Formula & Symmetry & Case & Method & Remark & Highest optical phonon frequency at Γ [cm-1] \\
\hline
TaNi$_2$Al & Fm$\bar{3}$m & under biaxial strain of +1% in the (001) plane & WC & without LO-TO splitting & 316 \\
LaYRu2Si2 & P4mm & - & PET-OMat-S (machine-learned potential) & without LO-TO splitting & 340 \\